Calculated properties

- SmAsTe [Pnma]: the free ion's multiplets effective magnetic moment of the free f ion at 300 K 1.6 μ_B
- CsAc₂CuSe₄ [Cmcm, #63], compare: mixture: RPBE RPBE equilibrium volume 34.56 Å³ per atom, ΔE_f (RPBE) -1.533 eV per atom